Compound	System	Theory	Remark	Result
4H-SiC (P63mc) with V on 1.56% of the Si sites (7.6×10²⁰ cm⁻³)	periodic array of neutral dopants, site beside 4 C (quasi-cubic), at the undoped r2SCAN lattice, site symmetry m, no spin-orbit coupling	HSE06 on r2SCAN geometries	not checked against measurements; another form is close in energy, and other methods may prefer it	calculated mean energy of the second-lowest spin-majority V d level within the gap, measured from the valence-band maximum 2.81 eV; calculated bottom of the second-lowest majority-spin V d level in the gap (above the valence band edge) 2.76 eV; calculated top of the second-lowest majority-spin V d level in the gap (above the valence band edge) 2.84 eV; occupancy of the second-lowest-lying majority-spin V d gap state 0.0 %; share on V of the second-lowest majority-spin V d level in the gap 83 %
C2H4 adsorbed on fluorinated bixbyite Y2O3(111), with 3.1 bridging F per nm²	coverage 0.52 per nm², intact	r2SCAN+rVV10	-	E_def,surf 0.03 eV; energy cost of distorting the adsorbate from its free geometry to its adsorbed geometry 0.00 eV; interaction term of the adsorption energy, with adsorbate and surface in their deformed geometries -0.60 eV; adsorption energy contribution from nonlocal vdW correlation -0.19 eV; change in zero-point energy upon adsorption 0.04 eV; largest harmonic wavenumber of the adsorbed species 3216 cm-1